| Formula | Symmetry | Case | Theory | Remark | Result |
|---|---|---|---|---|---|
| SnPtS$_{4}$ | - | atomically thin sheet, -1% biaxial strain in its plane | GGA-PBE | - | conduction band minimum below the vacuum level 4.84 eV |
| Er$_{3}$AlN | Pm$\bar{3}$m, no. 221 | - | MS2 | - | average DOS within approximately ±0.2 eV of the Fermi level 1.222 states/eV per atom; spin polarization P close to the Fermi level -78.00 %; maximum local spin moment 2.766 μB |
| Cd2SbI | P4/mmm | - | GGA-PBE | - | volume 30.1 Å^3/atom |
| Sc2InGaO6 | P-3m1 | +2% biaxial strain in the (0001) plane | SevenNet-0 (machine-learned potential) | - | volume 13.0 Å^3/atom |
| Pt$_{3}$SeS$_{5}$ | - | atomically thin sheet, +2.25% biaxial strain in its plane | GGA-PBEsol | doubtful | ionization potential 6.30 eV |
| Ge6S3SeTe2 | C2/m | - | r²SCAN | - | Ge-site bond length averaged over the 6 nearest neighbours 2.851 Å |
| layered LiNiO2 | R-3m | - | revPBE | - | average DOS within approximately ±0.2 eV of the Fermi level 0.597 states/eV per atom; avg. Fermi velocity v$_{F}$ 1.615 10⁵ m/s; spin polarization P close to the Fermi level 100 %; maximum local spin moment 0.793 μB |
| CoNiCu | C2, no. 5 | -3% biaxial strain in the (010) plane | AM05 | - | computed E$_{gap}$ 0.00 eV |